First-principles data

Formula  System  Functional  Result
Hacac adsorbed on Si-terminated CoSi2(111)  Hacac: acetylacetone (enol)  rev-vdW-DF2  shortest C-Co distance (adsorbate C, surface Co) 2.10 Å; shortest C-Si distance (adsorbate C, surface Si) 2.16 Å; shortest O-Si distance (adsorbate O, surface Si) 1.72 Å; maximum C–C bond distance in the adsorbate 1.52 Å; largest C-O bond length inside the adsorbate 1.48 Å
gaseous Ir(EtCp)(cod)  name: (1,5-cyclooctadiene)(ethylcyclopentadienyl)iridium  ωB97X-D3(BJ)  ZPE 8.908 eV